Calculated properties

Cu in Fm-3m, #225, solute Cd atoms | RPBE on r²SCAN geometries (remark: the same calculation in r2SCAN missed its lab check on differences between solutes) | activation energy for vacancy-mediated diffusion at equilibrium, referenced to the most stable site: 1.42 eV
Re in P6<sub>3</sub>/mmc, #194, solute Hf atoms | PBEsol on r²SCAN geometries (remark: the same calculation in r2SCAN missed its lab check on differences between solutes) | activation energy for vacancy-mediated diffusion at equilibrium, referenced to the most stable site: 4.72 eV
gaseous TaH2(PH2)Cp2 | ωB97X-D3(BJ) | net dipole moment: 5.14 D
AlN, defect pair of substitutional magnesium on the aluminum site and substitutional magnesium on the aluminum site (Mg<sub>Al</sub>–Mg<sub>Al</sub>), charge +1, spin 3/2, about C1 symmetry, nucleus: N with 3 Al at 1.86 to 1.89 Å and 1 Mg at 2.01 Å, 3.18 Å from the atom with the most spin | DFT-HSE06 | isotropic ¹⁴N hfcc: 2.42 MHz | ¹⁴N dipolar HFCC A<sub>dip</sub> (A∥ = A<sub>iso</sub> + 2A_dip): 3.39 MHz | e²Qq/h (¹⁴N): 1.35 MHz | nuclear quadrupole coupling asymmetry η: 0.25 | atomic spin population (Voronoi partitioning): 0.210 electrons | s-orbital spin population in the atom's PAW sphere: 0.006 electrons
α-cristobalite SiO<sub>2</sub>(101) slab bearing 4.9 single silanols (≡Si-OH) per square nanometer of surface, band of the bend of MoH bonded to three Cl and O (one mode per cell) at the reacting site after the step O-MoCl4* + SiH4 → O-MoHCl3* + SiH3Cl (earlier: MoCl5 binds at O-H and loses Cl as HCl), 1.6 nm² cell | DFT-PBEsol (remark: such values missed their lab check in r2SCAN+rVV10; the product may have lower forms) | harmonic wavenumber: 802 cm^-1
interstitial H near the interface of amorphous ZrO2 on amorphous Al2O3, 4.2 Å into the amorphous ZrO2 from interface 2, bonded to 1 O at charge +1, bonded to 2 Zr at charge -2 | HISS (remark: one site in one model; the glass itself may hold the carrier; the same calculation in HSE06 missed its lab check) | trap energy E<sub>T</sub> − E<sub>V</sub> for the -1/-2 transition, with respect to the a-ZrO<sub>2</sub> valence band: 5.52 eV
Al(CH3CH(CH2)CH3)3 adsorbed on Al/Sc-terminated Al3Sc(111) precovered with 6.9 Cl per nm², 2.03 nm² cell | rev-vdW-DF2 (remark: this method missed its lab check on clean surfaces) | E<sub>ads</sub> (negative if bound): -0.87 eV
a-Ga-Zn-O (cation ratio Ga:Zn = 2:1), O atom (bonded to 3 Ga and 1 Zn; to 2 Ga and 1 Zn without the defect; 3.07 Å from the defect) at an O vacancy holding one H (charge +1; as H on metal; the missing O was bonded to 2 Ga and 1 Zn; nearest metals Ga at 1.7 Å, Zn at 1.8 Å, Ga at 3.0 Å, Zn at 3.3 Å and Ga at 3.5 Å) | DFT-r2SCAN (remark: not checked against measurements; a learned potential made the glass; without the cell's charged background, about 0.2 eV higher per unit of positive charge; with the core hole its sign may differ) | O 1s binding energy shift without final-state effects, relative to the O average in the defect-free film: -0.19 eV | initial-state contribution to the O 1s binding energy shift, referenced to the same atom with no defect present: -0.05 eV
reaction Ru(cymene)(chd)* + O* → Ru(chd)* + cyclo[C(CH(CH3)2)CHCHC(CH3)(O)CHCH]* on Ru(10-11), chd: 1,3-cyclohexadiene, cymene: p-cymene | rev-vdW-DF2 (remark: this method puts whole depositions too far uphill; an adsorbate's ring lies on the surface, and has nearly left its metal) | reaction energy with each species adsorbed separately: -2.27 eV
Ag<sub>3</sub>Sn in Pmmn, #59, D0a structure, axes b < c < a, in shear on (010) along [100], other stresses relaxed | DFT-r2SCAN | volumetric strain at a shear strain of 12.1%: 0.7 % | volumetric strain at a shear strain of 14%: 0.9 % | volumetric strain at a shear strain of 17.5%: 1.2 %
Ge(001)-(2×1) with all other surface sites capped by H, reaction SnCl3* + H* → SnCl2* + HCl(g) (elimination from an adsorbed fragment; the group's Cl leaves with the other site's H) at the two atoms of one dimer (Ge-SnCl3 and Ge-H), 2.56 nm² cell | RPBE//r²SCAN+rVV10 (remark: not checked against measurements; the path's product lies well above the lowest; the surface rearranged as it relaxed) | reaction energy ΔE<sub>r</sub> to the isolated products: 1.54 eV | E<sub>rxn</sub>, adsorbed final state, no desorption: 1.57 eV | E<sub>des</sub> (product): -0.03 eV
HfH(cyclo[CCHCHCHCH])(NH) adsorbed on Hf/N-terminated HfN(100) | rev-vdW-DF2 | total net Bader charge summed over the adsorbate atoms: -0.99 e | ΔWF on adsorption, 1.03 nm² per adsorbate: 0.37 eV | highest unscaled harmonic adsorbate frequency ω<sub>max</sub>: 3444 cm^-1
the product complex of the gas-phase protolysis TaH3(CH3O)2 + H2 → TaH4(CH3O) + CH3OH, singlet | PBE0-D3(BJ)//ωB97X-D3(BJ) (remark: not checked against measurements) | enthalpy relative to the separated reactants at 298 K: 112.7 kJ mol⁻¹
a shorted capacitor of wurtzite Al0.67Sc0.33N (0001) on Mo(110) and under W(110), 8 cation planes thick, ordered alloy with zigzag chains of the rarer cation, bcc Mo and bcc W strained to fit the film, abrupt single-domain model | PBEsol with a finer k-mesh on r²SCAN+rVV10 geometries (remark: not checked against measurements) | energy asymmetry between the polar states, E(P<sub>up</sub>) − E(P<sub>down</sub>): -0.14 J/m^2
C on Ga's site with added H near the interface of Al2O3 on GaN(0001), 1.3 Å into the GaN from interface 1, the Ga face, (0001), of GaN against Al2O3 | HISS (remark: one site in one model; the passivant doesn't stay bonded at the defect; its depth differs with its charge; not checked against measurements) | passivation energy ΔE<sub>pass</sub> w.r.t. molecular H<sub>2</sub> at E<sub>F</sub> − E<sub>VBM</sub> = E<sub>g</sub>/2 in GaN (< 0 if exothermic): -1.07 eV
SiH4 adsorbed on Si-terminated MnP-type RhSi(011) (axes b < a < c) precovered with 4.4 PF3 per nm², 1.58 nm² cell | optB88-vdW//rev-vdW-DF2 (remark: the same calculation in rev-vdW-DF2 missed its lab check on clean surfaces; an adsorbed state may be short-lived; it may split as it lands) | E<sub>ads</sub> (negative if bound): -0.35 eV
amorphous In-Ga-Zn-O (In:Ga:Zn = 5:1:6), O atom (bonded to 2 In, 1 Ga and 1 Zn; 3.28 Å from the defect) at interstitial H (charge +1; as a hydroxyl; nearest metals In at 2.5 Å, In at 2.6 Å, In at 2.7 Å, Ga at 2.7 Å and Zn at 3.0 Å) | HSE06 on r²SCAN geometries (remark: such values missed their lab check; a learned potential made the glass) | oxygen-17 quadrupolar coupling C_Q: -2.30 MHz
amorphous In-Ga-Zn-O (In:Ga:Zn = 3:1:1), O atom (bonded to 3 In at 2.05 to 2.09 Å), defect-free, quenched sample 6 | DFT-r2SCAN (remark: such values missed their lab check; a learned potential made the glass) | oxygen-17 quadrupolar coupling C_Q: 3.77 MHz | asymmetry parameter of the nuclear quadrupole interaction: 0.69
V<sub>2</sub>N in P-31m, #162, interstitial palladium atom (Pd<sub>i</sub>) | optB86b-vdW on r²SCAN geometries (remark: not checked against measurements) | solution energy of Pd relative to bulk Pd: 4.97 eV
otherwise clean InSb(110) surface, reaction Cl* → Cl(g) (desorption of a radical) at a surface In atom, a neighbouring Sb bears nothing, 1.80 nm² cell | r²SCAN+rVV10 | d(In–Cl) before cleavage: 2.42 Å
gas-phase ligand-exchange reaction NbHCl<sub>4</sub> + SiH<sub>4</sub> → NbH<sub>2</sub>Cl<sub>3</sub> + SiH<sub>3</sub>Cl | CCSD(T)//ωB97X-D3(BJ) (remark: not checked against measurements) | reaction enthalpy ΔH<sub>r</sub> (298 K): 43.7 kJ mol⁻¹
polar orthorhombic HfO<sub>2</sub> (space group Pca2_1) with 6.25% of the cations replaced by Sc and 6.25% by V, stress-free, one quasi-random Hf28Sc2V2O64 cell | r²SCAN+rVV10 (remark: not checked against measurements; uncertain, as one strain is very soft) | B<sub>VRH</sub>: 158 GPa | modulus of rigidity (Hill average): 98 GPa
CaF2 in Fm-3m, Ti migration by the vacancy mechanism, path: the lowest for long-range travel, on Ca's site, paired with a vacancy of Ca, charge 0 | DFT-PBEsol (remark: not checked against measurements) | migration energy ΔE<sub>m</sub>: 1.61 eV
ZnO, defect pair of substitutional magnesium on the zinc site and substitutional tin on the zinc site (Mg<sub>Zn</sub>–Sn<sub>Zn</sub>), charge +1, spin 1/2, about Cs symmetry, nucleus: O with 1 Sn at 2.03 Å and 3 Zn at 2.04 Å, 2.03 Å from the atom with the most spin | DFT-HSE06 (remark: probably depends on the cell's size) | principal component of A(¹⁷O) with the smallest absolute value: -141 MHz | ¹⁷O HFC principal value A<sub>ii</sub> (second largest in magnitude): -141 MHz | largest-magnitude principal value of the ¹⁷O hyperfine tensor: -172 MHz | A<sub>iso</sub>^core(¹⁷O): 4.77 MHz
Si(100)-2×1 with the dangling bond of every dimer atom saturated by one I, etch step F2(g) → F (on a further I) + F (on a further I), with none of the surface's bonds parted, and I-I formed (the first reaction of F2 near the Si-Si dimer bond of (*Si)2(*SiI)SiI), 1.18 nm² cell | r²SCAN+rVV10 (remark: includes the strain of a crowded layer) | zero-point term in the energy of reaction, referenced to the separated reactants: 0.01 eV
amorphous In-Ga-Zn oxide (In:Ga:Zn = 2:3:1), In atom (bonded to 5 O at 2.07 to 2.34 Å), defect-free, quenched sample 8 | HSE06 on r²SCAN geometries (remark: such values missed their lab check, which had only other elements; a learned potential made the glass) | C_Q(¹¹⁵In): 316 MHz
β-Si<sub>3</sub>N<sub>4</sub>(0001) with Cl and NH coverages of 6.0 and 6.0 nm⁻², etch step (*N)SiCl3 + Cl2(g) → *NCl + SiCl4(g) (Cl2 breaking the last Si-N back bond; once the site has reacted with 2 HCl), 1.50 nm² cell | r²SCAN+rVV10 (remark: includes the strain of a crowded layer) | length of the newly formed N–Cl bond in the product: 1.74 Å
m-HfO<sub>2</sub> (001) slab in vacuum (P21/c, 6 cation layers), 2×1 cell, bare, doped with 1 Zr for Hf per 53 Å² cell, dopants in the second cation layer | PBEsol on r²SCAN+rVV10 geometries (remark: the same calculation in r2SCAN+rVV10 missed its lab check) | segregation energy from the film's middle (negative if favorable): -0.014 eV per Zr
monoclinic ZrO<sub>2</sub>, substitutional ruthenium on the zirconium site (Ru<sub>Zr</sub>), charge 0, spin 1, about C1 symmetry, nucleus: Ru with 6 O at 1.89 to 2.17 Å, part of the defect and with the most spin | DD-PBE0 on HSE06 geometries (remark: transition-metal guests' couplings missed their lab check; the orbital term is left out, and may be large) | A<sub>iso</sub>(¹⁰¹Ru): 73.5 MHz | ¹⁰¹Ru anisotropic hyperfine constant b (A∥ = a + 2b): -19.9 MHz
oxygen vacancy with an added fluorine atom near the interface of monoclinic HfO<sub>2</sub>(001) deposited on amorphous SiO<sub>2</sub>, 2.0 Å into the amorphous SiO2 from interface 1 | DFT-HSE06 (remark: one site in one model) | total spin magnetic moment (q = +1): 0.00 μ_B | nearest-neighbor distance of the F atom, to Si, charge state +1: 1.588 Å | IAO charge of the F atom, charge state +1: -0.55 e
first intermediate in the aqueous cleavage of the Ti-O bond of TiF3-OSi(OH)3 (a cluster model of a silicate of Ti) by H3PO4, 3 further explicit waters, etchant at 1 mol/L, a path on which the metal first binds the new group; at this point: with the bond whole and a new group other than water on the metal | B3LYP-D4/C-PCM | Ti–O_LG distance (LG: leaving group): 1.812 Å
oxygen vacancy with incorporated sulfur near the interface between amorphous Al<sub>2</sub>O<sub>3</sub> and the amorphous InGaZnO<sub>4</sub> beneath it, 0.7 Å into the amorphous InGaZnO4 from interface 2 | DFT-HSE06 (remark: one site in one model; a metastable level; the glass itself may hold the carrier; the passivant doesn't stay bonded at the defect; includes a wider rearrangement of the stack; an unsure charge correction; its depth differs with its charge; this method missed its lab check) | trap energy E<sub>T</sub> − E<sub>V</sub> for the +5/+4 transition, with respect to the a-InGaZnO<sub>4</sub> valence band: 1.75 eV